Simulation summary

Compound; Functional; Remark; Shortest I-V interatomic distance [Å]
rhombohedral VI3; rev-vdW-DF2; open d shells are described poorly without a U; 2.747